Computed values

compound; symmetry; functional; maximum phonon gap width Δω_max [cm^-1]
CdIn₄Sb₄Se; No. 160; r2SCAN+rVV10; 10
Mg₂MnWO₆; No. 146; r2SCAN+U; 33